Compound & Case & Functional & Shortest Al-Ru bond distance [Å] & Largest bonded Al–Ru distance [Å] & Interatomic distance between bonded Al atoms [Å] & Al–O(ads) bond length [Å] \\
\hline
bare RuAl(110) & surface Al atom (bonded to 6 Ru and 2 Al, and to O of the adsorbate; 0.1 Å above the adsorbate-free surface's top heavy atom) beside intact adsorbed CF3COOH, coverage 1.00 per nm² & r2SCAN+rVV10 & 2.53 & 2.68 & 2.95 & 1.93 \\